Simulation summary

DFT-r2SCAN run on TiO2 in P42/mnm, rutile-type structure, in tension along [100], other stresses relaxed (remark: past the first instability in r2SCAN) finished: length of the most stretched Ti–O bond at 2.5% tensile strain = 1.994 Å, length of the most stretched Ti–O bond at 5% tensile strain = 2.012 Å, length of the most stretched Ti–O bond at 7.5% tensile strain = 2.035 Å, length of the most stretched Ti–O bond at 10% tensile strain = 2.061 Å, length of the most stretched Ti–O bond at 12.5% tensile strain = 2.090 Å, length of the most stretched Ti–O bond at 15% tensile strain = 2.123 Å